Calculated properties

1. Al7 Ca1 Cu2 La2 (space group C2/m, #12), neutral copper antisite on the lanthanum site, 36-atom supercell, elemental reference states: AM05 (remark: doubtful: it includes the strain energy of another functional's geometry) E_form 2.32 eV
2. Ba1 Cr1 F8 Sr2 (space group P-1, #2), neutral copper at an interstitial site, cell size N_atoms = 36: HLE16 (remark: doubtful: the moment doesn't fit the electron count, so bands are partly filled on this k-mesh) net spin magnetisation per cell 12.4 μB, maximum spin magnetic moment on a single atom 4.005 μB
3. titanium disulfide (TiS2) (space group I4_1/amd, #141), iron on the titanium site, substitution level 1/8: LDA+U (remark: doubtful: the moment doesn't fit the electron count, so bands are partly filled on this k-mesh) net spin magnetisation per cell 4.333 μB, maximum spin magnetic moment on a single atom 3.575 μB
4. Mg1 Sc3 Zn1 (space group Cmcm, #63): r2SCAN meta-GGA V/N 21.5 Å^3/atom
5. Zr5Ru4Ni (space group P4/mmm): PET-OMat-S (machine-learned potential) V/N 17.3 Å^3/atom
6. Ca1 Pd2 Sc2(100) (space group P4/mbm, #127), 3.9 Å thick film: DFT (PBEsol) D(E) averaged from about 0.2 eV below to about 0.2 eV above EF 1.120 states/eV per atom
7. Cl3 Rb1 Sr1 (space group Pnma, #62): PET-OMat-S (machine-learned potential) E_f -2.46 eV/atom
8. scandium aluminate perovskite (space group Pnma, #62), lead on the scandium site, substitution level 1/8: mTASK net spin magnetisation per cell 1 μB, maximum spin magnetic moment on a single atom 0.307 μB